Calculated properties

Q: What does HISS give for a (010) slab of Y2ScIn3Se6 (C2/m) (t_film = 12.0 Å)?
A: The EA is 2.89 eV.

Task: estimate the LDA result for S substituting for Cl (next to 1 Mg and 2 Mn) in a sheet of Mg2MnCl6 (1 in 18) (remark: doubtful).
Answer: EA 6.04 eV

Task: estimate the r²SCAN result for a (100) slab of InGa4As4Sb (Imm2) (t_film = 8.3 Å).
Answer: EA 3.95 eV

Q: What does GGA-PBEsol give for a (100) slab of Pb4SnSSe4 (C2/m) (t_film = 12.3 Å)?
A: The EA is 4.02 eV.